Calculated properties

formula  space group  functional  K_0 [GPa]
Mg₂ZnCd₃S₂Se₄  P1, no. 1  GGA-PBEsol  55